crystal  symmetry  system  functional  work function [eV]
orthorhombic Cu2NiSn  Cmcm  (001) surface plane, 8.7 Å thick layer  AM05  4.44